* rhombohedral AgPt8Ba3 (space group R3m): r²SCAN average Bader charge of Ba 1.26 e, average Bader charge of Pt -0.50 e, average Bader charge of Ag 0.25 e
* triclinic Cr8O21 (space group P-1): r2SCAN+U elastic shear modulus 17.0 GPa, Young's modulus E 42.7 GPa, lateral contraction ratio ν 0.26, theoretical density 3.08 g cm⁻³, bulk modulus B 24.5 GPa, A_U 2.8